Calculated properties

(101) surface of α-cristobalite SiO$_{2}$ with a single-silanol density of 4.9 nm⁻², etch step (*O)3Si(NH2) + HCl(g) → (*O)2SiCl(NH2) + *OH (HCl breaking the Si-O back bond), 1.63 nm² cell by HSE06-D3(BJ)//r2SCAN+rVV10 with a ωB97M-V cluster correction (remark: r2SCAN+rVV10 missed its lab check on barriers) => activation barrier (from the adsorbed state) 1.52 eV, transition-state energy (relative to the separated reactants) 1.13 eV, reverse barrier 0.08 eV, overall barrier (largest rise from any state to a later one) 1.52 eV
OH/H-terminated Si(100)-(2×1) (one of each per dimer, all OH on the same side of the dimer row), reaction O-H* + BCl3 → O-BCl2* + HCl (first ligand exchange), 1.18 nm² cell by r2SCAN+rVV10 (remark: this method missed its lab check on barriers) => activation barrier (from the adsorbed state) 0.98 eV, transition-state energy (relative to the separated reactants) -0.07 eV, reverse barrier (from the adsorbed products) 0.85 eV, overall barrier (largest rise from any state to a later one, desorption included) 0.98 eV